First-principles data

| formula | space group | method | electrons per atom (filled shells, O 2p) | band centre from the valence band top (filled shells, O 2p) [eV] |
|---|---|---|---|---|
| orthorhombic Al1 Bi1 Ca1 O4 | Cmcm | r2SCAN | 5.2 | -2.84 |